Calculations on monoclinic Cu2SiS3 with r2SCAN yield a switching energy barrier ΔE (upper limit) of 137 meV atom⁻¹, a potential-well depth of the polar phase (upper limit) of 96.1 meV atom⁻¹ and an intrinsic coercive field Ec (upper bound) of 96.6 MV/cm.
With r2SCAN+U+rVV10, we obtain for NH4VO(PO4)·H2O (space group P2_1, No. 4) a switching energy barrier ΔE (upper limit) of 54.1 meV atom⁻¹.
Calculations on thallium(I) arsenate (space group P6_3, No. 173) with r2SCAN yield a switching energy barrier ΔE (upper limit) of 45.0 meV atom⁻¹, a potential-well depth of the polar phase (upper limit) of 40.9 meV atom⁻¹ and an excess energy of the non-polar reference phase over the polar crystal of 40.9 meV atom⁻¹.